Calculated properties

formula & symmetry & method & result \\
\hline
SnGeSi$_4$O$_{12}$ & #5 & r2SCAN & average distance from Ge to its 4 nearest neighbors 1.743 angstrom; average distance from Sn to its 4 nearest neighbors 1.928 angstrom \\
HfGeSi$_4$N$_8$ & #6 & LDA & average distance from Ge to its 4 nearest neighbors 1.832 angstrom; average distance from Hf to its 4 nearest neighbors 1.970 angstrom \\
Si2GeO6 & C222 & PBEsol & average distance from Ge to its 4 nearest neighbors 1.749 angstrom \\
SnGeCSi$_2$ & #8 & r2SCAN & average distance from Ge to its 4 nearest neighbors 2.283 angstrom; average distance from C to its 4 nearest neighbors 2.060 angstrom \\
YLaGe2O7 & C2 & PBEsol & average distance from Ge to its 4 nearest neighbors 1.765 angstrom \\
Si$_4$SnGe$_3$ & #6 & PBE & average distance from Ge to its 4 nearest neighbors 2.490 angstrom; average distance from Sn to its 4 nearest neighbors 2.576 angstrom \\
Sn$_3$Ge$_5$ & #8 & r2SCAN & average distance from Ge to its 4 nearest neighbors 2.577 angstrom \\
GeSi$_3$ & #12 & r2SCAN & average distance from Ge to its 4 nearest neighbors 2.403 angstrom \\
SnSi$_9$Ge$_2$ & #42 & r2SCAN & average distance from Ge to its 4 nearest neighbors 2.410 angstrom \\
Sn2Si9Ge & Fmm2 & r2SCAN & average distance from Ge to its 4 nearest neighbors 2.419 angstrom \\
TiGeN2O & Cc & PBEsol & average distance from Ge to its 4 nearest neighbors 1.820 angstrom \\
K$_4$Na$_4$Si$_3$GeAs$_8$ & #5 & PBE & average distance from Ge to its 4 nearest neighbors 2.484 angstrom; average distance from Si to its 4 nearest neighbors 2.403 angstrom \\